DFT results

structurally distorted (100)-oriented cubic TaN with a bare surface, surface Ta atom (bonded to 5 N, and to Si of the adsorbate; 0.6 Å below the adsorbate-free surface's top heavy atom) beside reacted SiH2I2 (split into H2ISi (on Ta) and I (on Ta)), coverage 0.65 per nm²; r2SCAN on r2SCAN+rVV10 geometries (remark: the thin slab distorts; the surface is metastable, as it has a lower form; other products may be lower); Ta Bader charge (ground state): 1.82 e; Ta Bader charge (core-hole state, incl. hole charge): 1.28 e